- Ni-Pd-In compound NiPdIn2 [P4/mmm]: LDA density of states within about 0.4 eV of the Fermi level 0.401 states/eV per atom, energy of mixing from PdIn and NiIn in the Pm-3m structure 30.36 meV/atom